Calculated properties

Task: estimate the transition-state theory on HSE06-D3(BJ)//r²SCAN+rVV10 result for (cyclopentadienyl)tris(dimethylamido)hafnium adsorbed on a full inhibitor layer of butyltrihydroxysilane (bound by Si(nBu)(OH)3 + OH* → SiC4H11O3* + H2O; 4.2 per nm²) on OH-terminated amorphous HfO2 (6.7 OH nm⁻²) (lateral cell area: 1.19 nm²) (remark: not checked against measurements; one patch of a glass that a learned potential made; the reference layer relaxed to a lower form; with estimated vibrations).
Answer: Arrhenius activation energy of molecular desorption (250 °C) 0.65 eV, log10 of the rate constant of molecular desorption in s⁻¹ (150 °C) 11.3 and log10 of the rate constant of molecular desorption in s⁻¹ (250 °C) 12.8